Computed values

Formula; Symmetry; Method; Theoretical Eg [eV]; observed
monoclinic Rb2NaTlZn6O8; P21; r²SCAN; 2.2; -
tetragonal MgAs4; P41212; HSEsol; 1.4; -
hexagonal BP; P63mc; HSE06; 2.1; BP (adamantine, F-43m): band gap 2.0 eV (300 K)
tetragonal Ag2ZnSiTe4; I-42m; revTPSS; 0.3; -
NaBi3; Cmmm; r2SCAN+rVV10; 0.0; -
orthorhombic ZrO2; Pca21; HSE06; 5.5; ZrO2 (monoclinic, P21/c): band gap 5.83 eV (direct)
triclinic BaSi7P10; P1; HSE06; 1.4; -
spinel ZnSc2O4; -; an optimally tuned hybrid with spin-orbit coupling; 5.7; -
monoclinic Tl2La4Ag4Te9; C2/m; r²SCAN; 1.3; -
monoclinic BeScAlTiO6; P21/c; r²SCAN; 3.2; -
WMo3S8; P63/mmc; HSE06+D3; 1.3; -
Al3SiP2ON7; Pm; DD-r2SCANH; 5.2; -
orthorhombic Si3Se2S4; Fdd2; HSE06; 3.5; -
trigonal CaIr2P2; P3221; HSE06; 0.7; -
monoclinic Te7Se2; P2/c; HSE06; 1.2; -
trigonal SrMgZnN2; P3m1; HSE06; 2.1; -
tetragonal Ra2HfSi2O8; P4bm; HSE06; 5.9; -
ZnIn2GeN4; I-42m; HSE06; 1.5; -
triclinic HgTi2O5; P-1; QSGW; 5.3; -
InAl2F7; Pmc21; HSE06; 2.1; -
Pb2YAgTe4; Cmmm; HSE06; 1.4; -
monoclinic YAsO4; P21/c; HSE06; 6.1; -
W2TeSeS2; Amm2; DD-r2SCANH with spin-orbit coupling; 1.2; -
triclinic Ca2(O2)F2; P-1; r2SCAN+rVV10; 4.0; -